Relaxed structures from a DFT study of CCHCHCO adsorbed on Ir(100)

They can include metastable forms and reference structures, such as a clean host or a free molecule. Learned potentials proposed many of the starting structures, and made any amorphous part.

A slab (C4H2Ir80O), relaxed in rev-vdW-DF2 with the first 48 atoms held:
87
Lattice="10.9144 0 0 0 10.9144 0 0 0 25" pbc="T T F"
Ir 0 0 6
Ir 2.729 0 6
Ir 5.457 0 6
Ir 8.186 0 6
Ir 0 2.729 6
Ir 2.729 2.729 6
Ir 5.457 2.729 6
Ir 8.186 2.729 6
Ir 0 5.457 6
Ir 2.729 5.457 6
Ir 5.457 5.457 6
Ir 8.186 5.457 6
Ir 0 8.186 6
Ir 2.729 8.186 6
Ir 5.457 8.186 6
Ir 8.186 8.186 6
Ir 1.364 1.364 7.929
Ir 4.093 1.364 7.929
Ir 6.822 1.364 7.929
Ir 9.55 1.364 7.929
Ir 1.364 4.093 7.929
Ir 4.093 4.093 7.929
Ir 6.822 4.093 7.929
Ir 9.55 4.093 7.929
Ir 1.364 6.822 7.929
Ir 4.093 6.822 7.929
Ir 6.822 6.822 7.929
Ir 9.55 6.822 7.929
Ir 1.364 9.55 7.929
Ir 4.093 9.55 7.929
Ir 6.822 9.55 7.929
Ir 9.55 9.55 7.929
Ir 0 0 9.859
Ir 2.729 0 9.859
Ir 5.457 0 9.859
Ir 8.186 0 9.859
Ir 0 2.729 9.859
Ir 2.729 2.729 9.859
Ir 5.457 2.729 9.859
Ir 8.186 2.729 9.859
Ir 0 5.457 9.859
Ir 2.729 5.457 9.859
Ir 5.457 5.457 9.859
Ir 8.186 5.457 9.859
Ir 0 8.186 9.859
Ir 2.729 8.186 9.859
Ir 5.457 8.186 9.859
Ir 8.186 8.186 9.859
Ir 1.362 1.357 11.811
Ir 4.094 1.37 11.766
Ir 6.822 1.362 11.809
Ir 9.548 1.363 11.822
Ir 1.361 4.093 11.812
Ir 4.089 4.101 11.825
Ir 6.822 4.096 11.829
Ir 9.547 4.086 11.818
Ir 1.37 6.828 11.812
Ir 4.11 6.808 11.846
Ir 6.808 6.812 11.841
Ir 9.548 6.827 11.804
Ir 1.361 9.548 11.815
Ir 6.824 9.548 11.814
Ir 4.093 9.551 11.814
Ir 9.552 9.557 11.819
Ir 0.005 -0.001 13.638
Ir 8.182 0 13.638
Ir 0.004 2.727 13.633
Ir 8.184 2.726 13.636
Ir 0.001 5.461 13.632
Ir 2.702 5.462 13.634
Ir 8.217 5.463 13.634
Ir -0.001 8.184 13.636
Ir 2.726 8.193 13.638
Ir 5.459 8.221 13.645
Ir 8.19 8.191 13.639
Ir 2.751 0.019 13.693
Ir 5.448 0.025 13.687
Ir 2.717 2.71 13.666
Ir 5.47 5.506 13.73
Ir 5.431 2.731 13.777
C 4.101 1.298 14.75
C 5.294 3.528 15.59
O 5.495 4.774 15.741
C 4.144 1.544 16.191
C 4.772 2.671 16.636
H 3.641 0.852 16.872
H 4.797 2.988 17.68

A slab (C4H2Ir80O), relaxed in rev-vdW-DF2 with the first 48 atoms held:
87
Lattice="10.9144 0 0 0 10.9144 0 0 0 25" pbc="T T F"
Ir 0 0 6
Ir 2.729 0 6
Ir 5.457 0 6
Ir 8.186 0 6
Ir 0 2.729 6
Ir 2.729 2.729 6
Ir 5.457 2.729 6
Ir 8.186 2.729 6
Ir 0 5.457 6
Ir 2.729 5.457 6
Ir 5.457 5.457 6
Ir 8.186 5.457 6
Ir 0 8.186 6
Ir 2.729 8.186 6
Ir 5.457 8.186 6
Ir 8.186 8.186 6
Ir 1.364 1.364 7.929
Ir 4.093 1.364 7.929
Ir 6.822 1.364 7.929
Ir 9.55 1.364 7.929
Ir 1.364 4.093 7.929
Ir 4.093 4.093 7.929
Ir 6.822 4.093 7.929
Ir 9.55 4.093 7.929
Ir 1.364 6.822 7.929
Ir 4.093 6.822 7.929
Ir 6.822 6.822 7.929
Ir 9.55 6.822 7.929
Ir 1.364 9.55 7.929
Ir 4.093 9.55 7.929
Ir 6.822 9.55 7.929
Ir 9.55 9.55 7.929
Ir 0 0 9.859
Ir 2.729 0 9.859
Ir 5.457 0 9.859
Ir 8.186 0 9.859
Ir 0 2.729 9.859
Ir 2.729 2.729 9.859
Ir 5.457 2.729 9.859
Ir 8.186 2.729 9.859
Ir 0 5.457 9.859
Ir 2.729 5.457 9.859
Ir 5.457 5.457 9.859
Ir 8.186 5.457 9.859
Ir 0 8.186 9.859
Ir 2.729 8.186 9.859
Ir 5.457 8.186 9.859
Ir 8.186 8.186 9.859
Ir 1.374 1.361 11.817
Ir 4.106 1.364 11.824
Ir 6.832 1.367 11.821
Ir 9.561 1.372 11.816
Ir 1.363 4.089 11.809
Ir 4.085 4.077 11.815
Ir 6.805 4.077 11.826
Ir 9.537 4.108 11.787
Ir 1.367 6.806 11.812
Ir 4.093 6.802 11.803
Ir 6.827 6.817 11.802
Ir 9.551 6.825 11.81
Ir 1.381 9.541 11.821
Ir 4.089 9.546 11.817
Ir 6.816 9.559 11.824
Ir 9.571 9.56 11.825
Ir 8.196 2.74 13.631
Ir 2.727 5.429 13.64
Ir 5.459 5.473 13.633
Ir 8.184 5.464 13.633
Ir 10.902 5.463 13.631
Ir 2.736 8.125 13.633
Ir 0.004 8.173 13.636
Ir 5.465 8.152 13.631
Ir 8.193 8.181 13.635
Ir 8.196 10.912 13.635
Ir 5.486 2.805 13.69
Ir 10.847 2.775 13.718
Ir 5.517 10.831 13.683
Ir 0.004 10.897 13.69
Ir 2.773 10.754 13.755
Ir 2.728 2.713 13.863
C 1.153 1.923 14.907
C 3.62 1.381 15.118
O 4.968 1.37 15.238
C 1.381 0.772 15.715
C 2.789 0.456 15.854
H 0.623 0.34 16.375
H 3.185 10.667 16.588

A slab (C4H2Ir80O), relaxed in rev-vdW-DF2 with the first 48 atoms held:
87
Lattice="10.9144 0 0 0 10.9144 0 0 0 25" pbc="T T F"
Ir 0 0 6
Ir 2.729 0 6
Ir 5.457 0 6
Ir 8.186 0 6
Ir 0 2.729 6
Ir 2.729 2.729 6
Ir 5.457 2.729 6
Ir 8.186 2.729 6
Ir 0 5.457 6
Ir 2.729 5.457 6
Ir 5.457 5.457 6
Ir 8.186 5.457 6
Ir 0 8.186 6
Ir 2.729 8.186 6
Ir 5.457 8.186 6
Ir 8.186 8.186 6
Ir 1.364 1.364 7.929
Ir 4.093 1.364 7.929
Ir 6.822 1.364 7.929
Ir 9.55 1.364 7.929
Ir 1.364 4.093 7.929
Ir 4.093 4.093 7.929
Ir 6.822 4.093 7.929
Ir 9.55 4.093 7.929
Ir 1.364 6.822 7.929
Ir 4.093 6.822 7.929
Ir 6.822 6.822 7.929
Ir 9.55 6.822 7.929
Ir 1.364 9.55 7.929
Ir 4.093 9.55 7.929
Ir 6.822 9.55 7.929
Ir 9.55 9.55 7.929
Ir 0 0 9.859
Ir 2.729 0 9.859
Ir 5.457 0 9.859
Ir 8.186 0 9.859
Ir 0 2.729 9.859
Ir 2.729 2.729 9.859
Ir 5.457 2.729 9.859
Ir 8.186 2.729 9.859
Ir 0 5.457 9.859
Ir 2.729 5.457 9.859
Ir 5.457 5.457 9.859
Ir 8.186 5.457 9.859
Ir 0 8.186 9.859
Ir 2.729 8.186 9.859
Ir 5.457 8.186 9.859
Ir 8.186 8.186 9.859
Ir 1.361 1.368 11.818
Ir 4.096 1.372 11.827
Ir 6.823 1.376 11.774
Ir 9.546 1.362 11.815
Ir 1.362 4.083 11.817
Ir 4.106 4.068 11.841
Ir 6.822 4.102 11.83
Ir 9.546 4.09 11.827
Ir 1.358 6.824 11.801
Ir 4.091 6.822 11.799
Ir 6.83 6.816 11.825
Ir 9.538 6.813 11.828
Ir 6.822 9.548 11.796
Ir 1.359 9.557 11.812
Ir 4.08 9.551 11.794
Ir 9.552 9.553 11.812
Ir 10.904 2.727 13.639
Ir 0.025 5.464 13.632
Ir 2.716 5.466 13.632
Ir 5.415 5.505 13.618
Ir 0.004 8.189 13.634
Ir 2.726 8.187 13.629
Ir 5.447 8.198 13.62
Ir 8.185 8.213 13.635
Ir 0.004 10.91 13.639
Ir 2.727 10.906 13.633
Ir 2.703 2.723 13.651
Ir 8.209 5.539 13.702
Ir 5.467 10.894 13.656
Ir 8.186 10.912 13.695
Ir 8.19 2.702 13.8
Ir 5.358 2.788 13.912
C 6.862 1.238 14.693
C 7.496 3.742 15.372
O 7.915 4.901 15.7
C 6.079 1.801 15.768
C 6.268 3.201 15.957
H 5.398 1.213 16.385
H 5.713 3.781 16.698

A slab (C4H2Ir80O), relaxed in rev-vdW-DF2 with the first 48 atoms held:
87
Lattice="10.9144 0 0 0 10.9144 0 0 0 25" pbc="T T F"
Ir 0 0 6
Ir 2.729 0 6
Ir 5.457 0 6
Ir 8.186 0 6
Ir 0 2.729 6
Ir 2.729 2.729 6
Ir 5.457 2.729 6
Ir 8.186 2.729 6
Ir 0 5.457 6
Ir 2.729 5.457 6
Ir 5.457 5.457 6
Ir 8.186 5.457 6
Ir 0 8.186 6
Ir 2.729 8.186 6
Ir 5.457 8.186 6
Ir 8.186 8.186 6
Ir 1.364 1.364 7.929
Ir 4.093 1.364 7.929
Ir 6.822 1.364 7.929
Ir 9.55 1.364 7.929
Ir 1.364 4.093 7.929
Ir 4.093 4.093 7.929
Ir 6.822 4.093 7.929
Ir 9.55 4.093 7.929
Ir 1.364 6.822 7.929
Ir 4.093 6.822 7.929
Ir 6.822 6.822 7.929
Ir 9.55 6.822 7.929
Ir 1.364 9.55 7.929
Ir 4.093 9.55 7.929
Ir 6.822 9.55 7.929
Ir 9.55 9.55 7.929
Ir 0 0 9.859
Ir 2.729 0 9.859
Ir 5.457 0 9.859
Ir 8.186 0 9.859
Ir 0 2.729 9.859
Ir 2.729 2.729 9.859
Ir 5.457 2.729 9.859
Ir 8.186 2.729 9.859
Ir 0 5.457 9.859
Ir 2.729 5.457 9.859
Ir 5.457 5.457 9.859
Ir 8.186 5.457 9.859
Ir 0 8.186 9.859
Ir 2.729 8.186 9.859
Ir 5.457 8.186 9.859
Ir 8.186 8.186 9.859
Ir 1.361 1.345 11.822
Ir 6.825 1.345 11.821
Ir 4.093 1.376 11.814
Ir 9.55 1.359 11.831
Ir 1.355 4.09 11.803
Ir 4.093 4.121 11.796
Ir 6.831 4.09 11.802
Ir 9.55 4.088 11.813
Ir 1.38 6.81 11.838
Ir 4.093 6.841 11.823
Ir 6.806 6.81 11.837
Ir 9.55 6.824 11.809
Ir 1.357 9.542 11.805
Ir 6.829 9.541 11.805
Ir 4.093 9.553 11.817
Ir 9.55 9.552 11.816
Ir 0.003 2.727 13.636
Ir 8.184 2.727 13.635
Ir 8.203 5.456 13.634
Ir 10.897 5.456 13.634
Ir 2.719 8.202 13.641
Ir 5.467 8.202 13.641
Ir 8.189 8.187 13.639
Ir 10.911 8.187 13.639
Ir 0.009 10.906 13.64
Ir 8.177 10.906 13.64
Ir 2.729 2.789 13.676
Ir 5.459 2.79 13.674
Ir 2.674 5.484 13.692
Ir 5.512 5.484 13.692
Ir 2.717 0.016 13.755
Ir 5.47 0.015 13.754
C 4.094 0.616 15.005
C 4.094 3.476 15.116
O 4.093 4.857 15.238
C 4.107 1.315 16.262
C 4.107 2.684 16.339
H 4.121 0.706 17.171
H 4.12 3.198 17.304

A slab (C4H2Ir80O), relaxed in rev-vdW-DF2 with the first 48 atoms held:
87
Lattice="10.9144 0 0 0 10.9144 0 0 0 25" pbc="T T F"
Ir 0 0 6
Ir 2.729 0 6
Ir 5.457 0 6
Ir 8.186 0 6
Ir 0 2.729 6
Ir 2.729 2.729 6
Ir 5.457 2.729 6
Ir 8.186 2.729 6
Ir 0 5.457 6
Ir 2.729 5.457 6
Ir 5.457 5.457 6
Ir 8.186 5.457 6
Ir 0 8.186 6
Ir 2.729 8.186 6
Ir 5.457 8.186 6
Ir 8.186 8.186 6
Ir 1.364 1.364 7.929
Ir 4.093 1.364 7.929
Ir 6.822 1.364 7.929
Ir 9.55 1.364 7.929
Ir 1.364 4.093 7.929
Ir 4.093 4.093 7.929
Ir 6.822 4.093 7.929
Ir 9.55 4.093 7.929
Ir 1.364 6.822 7.929
Ir 4.093 6.822 7.929
Ir 6.822 6.822 7.929
Ir 9.55 6.822 7.929
Ir 1.364 9.55 7.929
Ir 4.093 9.55 7.929
Ir 6.822 9.55 7.929
Ir 9.55 9.55 7.929
Ir 0 0 9.859
Ir 2.729 0 9.859
Ir 5.457 0 9.859
Ir 8.186 0 9.859
Ir 0 2.729 9.859
Ir 2.729 2.729 9.859
Ir 5.457 2.729 9.859
Ir 8.186 2.729 9.859
Ir 0 5.457 9.859
Ir 2.729 5.457 9.859
Ir 5.457 5.457 9.859
Ir 8.186 5.457 9.859
Ir 0 8.186 9.859
Ir 2.729 8.186 9.859
Ir 5.457 8.186 9.859
Ir 8.186 8.186 9.859
Ir 1.367 1.369 11.824
Ir 4.096 1.363 11.804
Ir 6.825 1.367 11.815
Ir 9.563 1.387 11.836
Ir 1.368 4.094 11.828
Ir 4.09 4.079 11.819
Ir 6.809 4.09 11.812
Ir 9.542 4.096 11.812
Ir 1.357 6.833 11.815
Ir 4.094 6.817 11.796
Ir 6.812 6.822 11.801
Ir 9.539 6.819 11.803
Ir 4.079 9.539 11.829
Ir 9.563 9.541 11.832
Ir 1.364 9.561 11.82
Ir 6.822 9.558 11.806
Ir 5.463 -0.001 13.636
Ir 8.183 0.003 13.639
Ir 5.458 2.721 13.637
Ir 8.167 2.737 13.641
Ir 5.447 5.464 13.631
Ir 8.142 5.462 13.629
Ir 5.472 8.188 13.63
Ir 8.164 8.187 13.631
Ir 2.74 10.912 13.635
Ir 10.912 10.912 13.645
Ir 2.772 5.502 13.705
Ir 10.784 5.496 13.711
Ir 2.787 8.209 13.689
Ir 10.856 8.219 13.689
Ir 2.808 2.716 13.768
Ir 10.844 2.738 13.789
C 1.487 3.142 15.023
C 1.454 6.164 15.062
O 1.403 7.529 15.234
C 0.606 3.883 15.827
C 0.513 5.341 15.793
H 10.77 5.82 16.525
H 0.063 3.372 16.629
